Simulation summary

At the HSE03 level, MgIr2CoC (P4/mmm) shows a mean density of states in a window of roughly ±0.4 eV centred on EF of 0.250 states/eV per atom and a spin polarization P close to the Fermi level of -46.55 %.

According to DFT (LDA), MoWGe4 (Cmme, No. 67) (2 + 2 superlattice) has a calculated bandgap energy of 0.00 eV.

At the DFT-PBEsol level, ZrPdPtSiGe (C222) (2 + 2 superlattice) shows a mean density of states in a window of roughly ±0.4 eV centred on EF of 0.544 states/eV per atom.

According to DFT-PBEsol, ScInN2 (Pmn2_1, No. 31) (2 + 2 superlattice) has a directionally averaged hole effective mass (harmonic mean) of 1.094 m₀, a VRH shear modulus G of 45.81 GPa, a Young's modulus (Voigt–Reuss–Hill average) of 124.0 GPa, a ν_VRH of 0.353, a polycrystalline longitudinal sound velocity of 6.202 km s⁻¹ and a transverse acoustic velocity vT in polycrystalline form of 2.952 km s⁻¹.

At the DFT (LDA) level, TiTaV2Ge2 (P4mm, No. 99) (remark: doubtful: it includes the strain energy of another functional's geometry) shows a heat of formation of -0.52 eV/atom.

According to MACE-MPA-0 (machine-learned potential), TaNbAs4 (P2/c) (2 + 2 superlattice) has a VRH shear modulus G of 81.22 GPa, a Young's modulus (Voigt–Reuss–Hill average) of 205.6 GPa, a ν_VRH of 0.265, a polycrystalline longitudinal sound velocity of 5.395 km s⁻¹, a transverse acoustic velocity vT in polycrystalline form of 3.049 km s⁻¹ and a Debye characteristic temperature from elastic data of 384.0 K.

At the DFT-r2SCAN level, BaSrMg6Ag4 (Pmmm, No. 47) (1 + 1 superlattice) shows an average distance between Ba and its 18 nearest neighbours of 3.750 Å.

According to MACE-MPA-0 (machine-learned potential), V2B3 (Cmcm, No. 63) has a heat of formation of -0.80 eV/atom. Experiment gives it a formation enthalpy of -345.18 kJ/mol (298 K).

At the DFT-PBEsol level, Ba2AgAuIn (Pmmn, No. 59) (2 + 2 superlattice) shows a heat of formation of -0.49 eV/atom.

At the PET-OMat-S (machine-learned potential) level, Be8CoIrAl2 (P-4m2, No. 115) (2 + 2 superlattice) shows a heat of formation of -0.46 eV/atom.

According to rev-vdW-DF2, ZrTiCl4Br4 (P-1, No. 2) (2 + 2 superlattice) (remark: doubtful) has a directionally averaged hole effective mass (harmonic mean) of 1.321 m₀.

At the DFT-HSE06 level, TiNiPt2AlGa (Pmm2) (2 + 2 superlattice) shows a mean density of states in a window of roughly ±0.4 eV centred on EF of 0.491 states/eV per atom.

According to r2SCAN+SOC, In4TeS (Amm2, No. 38) has a mean density of states in a window of roughly ±0.4 eV centred on EF of 0.306 states/eV per atom.

According to DFT-PBEsol, BaCaSTe (P21/m) has a directionally averaged hole effective mass (harmonic mean) of 0.423 m₀.

According to DFT-r2SCAN, germanium disulphide (I-42d, No. 122) has a cell parameter a of 5.660 Å, a c lattice constant of 9.030 Å, a mass density of 3.140 g/cm³, an average nearest-neighbor distance of 2.227 Å and an average distance between Ge and its 4 nearest neighbours of 2.227 Å. Experiment gives it a = 5.48, c = 9.14 Å (II). Experiment gives GeS2 (β (low-temperature form)) a density of 2.99 g/cm³.

At the DFT-PBEsol level, ScTaIr2Sb2 (Pmn2_1, No. 31) shows a me* of 0.59 m₀.

At the HSE06+D3 level, InSeH (Pm, No. 6) shows a cell volume per atom of 25.2 A^3/atom.

At the PET-OMAD-S (machine-learned potential) level, BiInAsP (R3m, No. 160) (4 + 4 superlattice) shows a cell volume per atom of 23.4 A^3/atom.

According to DFT-HSE06, Ta4VW (Pmmm) (2 + 2 superlattice) has a heat of formation of -0.03 eV/atom.

According to DFT-r2SCAN, TaNbV2Cr2 (Imm2, No. 44) (1 + 1 superlattice) has a mean density of states in a window of roughly ±0.4 eV centred on EF of 0.532 states/eV per atom.

According to OFR2, HfCoNiSi3 (R3m) has a mean density of states in a window of roughly ±0.4 eV centred on EF of 0.379 states/eV per atom.

At the DFT-HSE06 level, LiNbO3-type ZnTiO3 (R3c) shows a heat of formation of -2.54 eV/atom. Experimentally, ZnTiO3 (R-3) has a formation enthalpy of -309.1 kcal/mol (298 K).

At the DFT-HSE06 level, CsRbCaMgSb2 (Pm, No. 6) (2 + 2 superlattice) shows a directionally averaged hole effective mass (harmonic mean) of 0.785 m₀.

At the DFT-PBEsol level, Pd4Ag2ZnHg (P4/mmm, No. 123) (1 + 1 superlattice) shows a calculated bandgap energy of 0.00 eV.

At the DFT-HSE06 level, LaCuSi (P6_3/mmc, No. 194) shows a mean density of states in a window of roughly ±0.4 eV centred on EF of 0.308 states/eV per atom.

At the MACE-MPA-0 (machine-learned potential) level, SrCo2Ga (Pmmn, No. 59) shows a B0 of 48 GPa.

According to DFT-PBEsol, CaZnP (C2/m, No. 12) (remark: doubtful) has a me* of 0.43 m₀.

According to LDA (VWN), CsScO2 (R-3m) has a me* of 0.44 m₀.

According to DFT-PBEsol, Cs2MoI3Br3 (P3m1, No. 156) (1 + 1 superlattice) has a cell volume per atom of 37.3 A^3/atom.

At the DFT-r2SCAN level, Ti2SeS (P-6m2, No. 187) (1 + 1 superlattice) shows a cell volume per atom of 16.0 A^3/atom.

According to DFT-PBEsol, Ca2Ni3CuSiGe (P3m1) (1 + 1 superlattice) has a B0 of 81 GPa.

According to DFT-HSE06, SiGeO4 (P222_1, No. 17) (4 + 4 superlattice) has a calculated bandgap energy of 6.08 eV.